DFT results

Crystal & Symmetry & Method & Result \\
\hline
Zr2N2Se & P63/mmc & DFT (r2SCAN) & average Bader charge of Zr 2.30 e; average Bader charge of N -1.69 e; average Bader charge of Se -1.22 e \\
HfZrMoPd & F-43m & DFT (r2SCAN) & average Bader charge of Hf 1.30 e; average Bader charge of Zr 1.37 e; average Bader charge of Mo -1.15 e; average Bader charge of Pd -1.51 e \\
AgSnIrS3 & Cmcm & DFT (r2SCAN) & average Bader charge of Ag 0.18 e; average Bader charge of Sn 1.05 e; average Bader charge of Ir 0.64 e; average Bader charge of S -0.62 e \\
Ca3MnO4 & C2/m & r2SCAN+U & average Bader charge of Ca 1.52 e; average Bader charge of Mn 1.45 e; average Bader charge of O -1.50 e \\
ScHfPdPt & F-43m & DFT (r2SCAN) & average Bader charge of Sc 1.64 e; average Bader charge of Hf 1.73 e; average Bader charge of Pd -1.33 e; average Bader charge of Pt -2.04 e \\
Y8Zn & I4/mmm & DFT (r2SCAN) & average Bader charge of Y 0.33 e; average Bader charge of Zn -1.84 e \\
AgAu2Zn2 & C2/m & DFT (r2SCAN) & average Bader charge of Ag 0.05 e; average Bader charge of Au -0.55 e; average Bader charge of Zn 0.53 e \\
LiTl2RuCl6 & P-3m1 & r2SCAN+rVV10 & average Bader charge of Li 0.90 e; average Bader charge of Tl 0.80 e; average Bader charge of Ru 1.17 e; average Bader charge of Cl -0.61 e \\
C15H15FN2O2 & P-1 & r2SCAN+rVV10 & average Bader charge of C 0.27 e; average Bader charge of H 0.11 e; average Bader charge of O -1.20 e; average Bader charge of N -1.32 e; average Bader charge of F -0.70 e \\
RbK4I4Br & I4/m & r2SCAN+rVV10 & average Bader charge of Rb 0.82 e; average Bader charge of K 0.83 e; average Bader charge of I -0.82 e; average Bader charge of Br -0.85 e \\
CeThTiN4 & Cmcm & DFT (r2SCAN) & average Bader charge of Ce 2.03 e; average Bader charge of Th 2.45 e; average Bader charge of Ti 2.06 e; average Bader charge of N -1.64 e \\
LaPtAuCd2 & I4mm & DFT (r2SCAN) & average Bader charge of La 1.68 e; average Bader charge of Pt -1.22 e; average Bader charge of Au -0.96 e; average Bader charge of Cd 0.25 e \\
Cs3CuF6 & C2/m & DFT (r2SCAN) & average Bader charge of Cs 0.92 e; average Bader charge of Cu 1.74 e; average Bader charge of F -0.75 e \\
SrPt2ZnIn & I-4m2 & DFT (r2SCAN) & average Bader charge of Sr 1.45 e; average Bader charge of Pt -1.21 e; average Bader charge of Zn 0.37 e; average Bader charge of In 0.60 e \\
Sr4FeSnO8 & P4/mmm & r2SCAN+U & average Bader charge of Sr 1.60 e; average Bader charge of Fe 1.94 e; average Bader charge of Sn 2.60 e; average Bader charge of O -1.37 e \\
dicesium cadmium tetrabromide (Cs2CdBr4) & P21/c & r2SCAN+rVV10 & average Bader charge of Cs 0.86 e; average Bader charge of Cd 0.98 e; average Bader charge of Br -0.67 e \\
La8Au2Ga & C2/m & DFT (r2SCAN) & average Bader charge of La 0.77 e; average Bader charge of Au -2.13 e; average Bader charge of Ga -1.87 e \\
YTa2Al4 & I4/mmm & DFT (r2SCAN) & average Bader charge of Y 1.57 e; average Bader charge of Ta -0.21 e; average Bader charge of Al -0.29 e \\
CuAgZn4 & P4/mmm & DFT (r2SCAN) & average Bader charge of Cu -0.17 e; average Bader charge of Ag -0.26 e; average Bader charge of Zn 0.11 e \\
AmClF & P4/nmm & DFT (r2SCAN) & average Bader charge of Am 1.63 e; average Bader charge of Cl -0.80 e; average Bader charge of F -0.83 e \\
RaF2 & Fm-3m & DFT (r2SCAN) & average Bader charge of Ra 1.75 e; average Bader charge of F -0.88 e \\
ScSnTaO6 & P42nm & DFT (r2SCAN) & average Bader charge of Sc 2.16 e; average Bader charge of Sn 2.62 e; average Bader charge of Ta 3.07 e; average Bader charge of O -1.31 e \\
Ba5AuZn4 & P4/mmm & DFT (r2SCAN) & average Bader charge of Ba 1.08 e; average Bader charge of Au -1.29 e; average Bader charge of Zn -1.03 e \\
thallous selenide (Tl2Se) & P-3m1 & r2SCAN+rVV10 & average Bader charge of Tl 0.44 e; average Bader charge of Se -0.87 e \\